Calculated properties

With PBE, we obtain for neutral Si_Ge in ordered MgGe0.5Si0.5O3 in R3 (40-atom simulation cell) a mean outward displacement of first-shell atoms from the defect site of -0.088 angstrom and a maximum displacement of a host atom from its unrelaxed position of 0.112 angstrom. Calculations on a (001)-oriented rock-salt ZrN surface in Fm-3m (9.1 Å slab) with PBEsol yield a specific surface energy of 1.6 J m⁻². With EAM (force field), we obtain for the (110) surface of L10 PdAu in P4/mmm (8.0 Å film) a specific surface energy of 1.3 J m⁻². Calculations on ordered AlAs0.75Sb0.25 in Amm2 with SevenNet-0 (machine-learned potential) yield a G_Hill of 26.09 GPa and a modulus of elasticity (Hill average) of 68.40 GPa.